Ti2CoPd5 (space group Cmcm)
functional: r2SCAN
formation energy from the elements: -0.53 eV per atom

CoNbF6 (space group Cmmm)
functional: r2SCAN+U
formation energy from the elements: -2.86 eV per atom

LuFe12B6 (space group R-3m)
functional: r2SCAN
formation energy from the elements: -0.18 eV per atom

CrRuSbO7 (space group P21)
functional: r2SCAN+U+rVV10
formation energy from the elements: -1.54 eV per atom

PtAgC (space group P-1)
functional: r2SCAN
formation energy from the elements: 0.04 eV per atom

Ba2Fe3O7 (space group R3m)
functional: HSE06
formation energy from the elements: -2.12 eV per atom

LuYMgSnO6 (space group Pc)
functional: r2SCAN
formation energy from the elements: -3.09 eV per atom

Hf3W2Tc4Zn (space group R3m)
functional: r2SCAN
formation energy from the elements: -0.23 eV per atom

CuZn3O3 (space group Pmm2)
functional: r2SCAN
formation energy from the elements: -1.36 eV per atom

Ca3SiSe5 (space group R-3m)
functional: r2SCAN
formation energy from the elements: -1.61 eV per atom

Co3MnN4 (space group P-43m)
functional: r2SCAN
formation energy from the elements: -0.05 eV per atom

Y5V2O12 (space group P-1)
functional: r2SCAN+U
formation energy from the elements: -3.51 eV per atom

FePd3Si2 (space group P21/m)
functional: PBEsol
formation energy from the elements: -0.61 eV per atom

RuIrTaSe6 (space group Cm)
functional: r2SCAN+rVV10
formation energy from the elements: -0.48 eV per atom

FeBeSi (space group P63/mmc)
functional: r2SCAN
formation energy from the elements: -0.03 eV per atom

NiCu2GeP4 (space group P1)
functional: r2SCAN+rVV10
formation energy from the elements: -0.19 eV per atom